gaseous NbPhCl4, name: tetrachloro(phenyl)niobium
functional: ωB97X-D3(BJ)
largest Cl-Nb-Cl angle: 169 degrees